Simulation summary

r²SCAN run on AlGaCd2Ag2Te3Se3 (space group P1) finished: formation energy = -0.5 eV per atom
r²SCAN run on Pd2Ru9Li (space group P-6m2) finished: formation energy = 0.0 eV per atom
r2SCAN+rVV10 run on Mo2HgTe2Se2 (space group P-3m1) finished: formation energy = -0.4 eV per atom
r²SCAN run on Pr2CdSn4 (space group Pnma) finished: formation energy = -0.6 eV per atom